Calculated properties

1. Ga$_4$ZnHg$_3$Cs$_4$Te$_{12}$ in C2/c, monoclinic: r2SCAN+rVV10 net magnetization 0.00 μB/atom
2. Cr$_3$CsS$_3$ in Fmmm, orthorhombic: r²SCAN net magnetization 0.00 μB/atom
3. Zr2Co2SnTe in I-42d: r2SCAN+rVV10 net magnetization 0.00 μB/atom
4. TeO$_2$ in C2/c, monoclinic: HSE06+D3 net magnetization 0.00 μB/atom
5. Li2TiMoO6 in R3: r2SCAN+U net magnetization 0.00 μB/atom
6. In2Te in P-3m1: r2SCAN+rVV10 net magnetization 0.00 μB/atom
7. GaSbSe3 in R3m: r2SCAN+rVV10 net magnetization 0.00 μB/atom
8. SnZnO$_2$ in Pca2$_1$, orthorhombic: HSE net magnetization 0.00 μB/atom